HSE06 on r2SCAN geometries predicts that an O atom (bonded to 1 Ga and 3 Zn; 3.22 Å from the defect) at an O vacancy holding two H (charge +2; as one H on metal and a hydroxyl; the missing O was bonded to 2 In, 1 Ga and 1 Zn; nearest metals In at 2.0 Å, Zn at 2.1 Å, Ga at 2.3 Å, In at 2.8 Å and Zn at 3.2 Å) in InGaZnO4 in the amorphous state (remark: such values missed their lab check; a learned potential made the glass) has a NQCC C_Q for ¹⁷O of 4.85 MHz.